Computed values

α-cristobalite SiO2(101) with 4.9 Si-CH3 per nm², C atom (in C5H8O2; bonded to H and 2 C) of reacted acetylacetone (enol) (turned into C6H11O2 (with CH3 from the slab, on Si)), coverage 0.61 per nm² by PBEsol ΔSCF on r²SCAN+rVV10 geometries (remark: its lab check passed, but had no case like this; other products may be lower) -> C 1s XPS peak position on a binding-energy scale zeroed at the adsorbate-free surface's vacuum level and calibrated with one measured line 288.79 eV